Task: estimate the rev-vdW-DF2//r2SCAN+rVV10 result for the reaction Hf(PMe3)2* + 4 F* → Hf vacancy + HfF4(PMe3)2(g) at a top Hf atom (originally bonded to 5 F and 1 O) on a-HfO<sub>2</sub> surface, F surface density 6.7 nm⁻² (simulation cell with a 1.19 nm² cross-section parallel to the surface) (remark: not checked against measurements; a state may be metastable; crowded by its periodic images; one patch of a glass that a learned potential made; the surface is metastable, as it has a lower form).
Answer: desorption energy of the volatile etch product 3.33 eV

Task: estimate the RPBE//r2SCAN+rVV10 result for the reaction ZnCl2* → ZnCl2(g) at the added Zn atom (originally bonded to 5 F) on ZnF<sub>2</sub>(110) + 1 ZnF<sub>2</sub> unit (simulation cell with a 1.65 nm² cross-section parallel to the surface) (remark: not checked against measurements).
Answer: desorption energy of the volatile etch product 0.06 eV

Q: What does rev-vdW-DF2//r2SCAN+rVV10 give for the reaction Ga(CH3)3* → Ga vacancy + Ga(CH3)3(g) at a top Ga atom (originally bonded to 5 F) on GaF<sub>3</sub>(01-12) slab at its fivefold-coordinated site (simulation cell with a 2.01 nm² cross-section parallel to the surface) (remark: not checked against measurements; a state may be metastable)?
A: The desorption energy of the volatile etch product is 1.73 eV.

Task: estimate the rev-vdW-DF2//r2SCAN+rVV10 result for the reaction HfCl2* + 2 F* → Hf vacancy + HfF2Cl2(g) at a top Hf atom (originally bonded to 6 F) on HfF4(100) (1.52 nm² cell) (remark: not checked against measurements; a state may be metastable).
Answer: desorption energy of the volatile etch product 2.46 eV

Q: What does RPBE//r2SCAN+rVV10 give for the reaction HfBr2* + 2 F* → HfF2Br2(g) at the added Hf atom (originally bonded to 6 F) on HfF<sub>4</sub>(100) + 1 HfF<sub>4</sub> unit (simulation cell with a 1.52 nm² cross-section parallel to the surface) (remark: not checked against measurements)?
A: The desorption energy of the volatile etch product is -0.39 eV.

Task: estimate the rev-vdW-DF2//r2SCAN+rVV10 result for the reaction Ga(HCOO)3* → Ga vacancy + Ga(HCOO)3(g) at a top Ga atom (originally bonded to 3 F and 2 O) on (010) surface of fluorinated β-Ga<sub>2</sub>O<sub>3</sub>, 11.6 F atoms/nm² (simulation cell with a 1.37 nm² cross-section parallel to the surface) (remark: not checked against measurements; a state may be metastable; the surface is metastable, as it has a lower form).
Answer: desorption energy of the volatile etch product 4.55 eV

Task: estimate the r2SCAN+rVV10 result for the reaction Zr(NH3)* + 4 F* → Zr vacancy + ZrF4(NH3)(g) at a top Zr atom (originally bonded to 6 F) on ZrF<sub>4</sub>(100) in the β phase (simulation cell with a 1.54 nm² cross-section parallel to the surface) (remark: not checked against measurements).
Answer: desorption energy of the volatile etch product 3.99 eV

Q: What does ωB97M-V//r2SCAN+rVV10 give for the reaction Zn(TMEDA)* + 2 F* → Zn vacancy + ZnF2(TMEDA)(g) (TMEDA = tetramethylethylenediamine) at a top Zn atom (originally bonded to 4 F and 1 O) on fluorinated wurtzite ZnO(10-10), with 11.9 F per nm² (1.34 nm² cell) (remark: not checked against measurements; a state may be metastable; the surface is metastable, as it has a lower form)?
A: The desorption energy of the volatile etch product is 2.96 eV.